Simulation summary

Compound & Space group & Method & Result \\
\hline
Hf$_{2}$GaAl$_{6}$ & C2/m & DFT-r2SCAN & principal component of the electric field gradient at the hafnium site -11.7 ×10²¹ V/m²; (V$_{xx}$ − V$_{yy}$)/V$_{zz}$ at the Hf site 0.64; magnitude of the Hf quadrupole coupling constant 952 MHz; highest pure quadrupole resonance frequency of hafnium 195 MHz; principal component of the electric field gradient at the gallium site 11.7 ×10²¹ V/m²; (V$_{xx}$ − V$_{yy}$)/V$_{zz}$ at the Ga site 0.04 \\
TlPdPS$_{4}$ & I4/mcm & r2SCAN+rVV10 & principal component of the electric field gradient at the thallium site 8.52 ×10²¹ V/m²; (V$_{xx}$ − V$_{yy}$)/V$_{zz}$ at the Tl site 0.00; principal component of the electric field gradient at the phosphorus site -1.30 ×10²¹ V/m²; (V$_{xx}$ − V$_{yy}$)/V$_{zz}$ at the P site 0.00; principal component of the electric field gradient at the sulfur site 14.4 ×10²¹ V/m²; (V$_{xx}$ − V$_{yy}$)/V$_{zz}$ at the S site 0.86 \\
CaPdGaGe$_{2}$ & I$\bar{4}$m2 & DFT-r2SCAN & principal component of the electric field gradient at the germanium site -5.87 ×10²¹ V/m²; (V$_{xx}$ − V$_{yy}$)/V$_{zz}$ at the Ge site 0.66; magnitude of the Ge quadrupole coupling constant 27.8 MHz; highest pure quadrupole resonance frequency of germanium 4.47 MHz \\
PuTa$_{6}$Cl$_{18}$ & R$\bar{3}$ & r2SCAN+U & principal component of the electric field gradient at the tantalum site -16.4 ×10²¹ V/m²; (V$_{xx}$ − V$_{yy}$)/V$_{zz}$ at the Ta site 0.01; magnitude of the Ta quadrupole coupling constant 1259 MHz; highest pure quadrupole resonance frequency of tantalum 270 MHz \\